First-principles data

GGA-PBEsol predicts that the (001) surface of monoclinic Ni5Pd (#10) (film thickness 18.3 Å) has a surface energy of 2.39 J/m2.
r²SCAN predicts that the (110) surface of tetragonal BeO (#136) (film thickness 8.2 Å) (remark: doubtful: the cell's symmetry or starting geometry may have kept it from a lower structure) has a surface energy of 3.88 J/m2.
PET-MAD-S 1.6 (machine-learned potential) predicts that the (001) surface of CaF2 (Pnma) (13.9 Å film) has a surface energy of 0.67 J/m2. As measured, CaF2 (phase not stated) has a surface energy of 0.45 J/m² (78 K).
PW91 gives the (010) surface of orthorhombic Mo3W (#65) (film thickness 4.5 Å) (remark: doubtful: it includes the strain energy of another functional's geometry) a surface energy of 2.76 J/m2.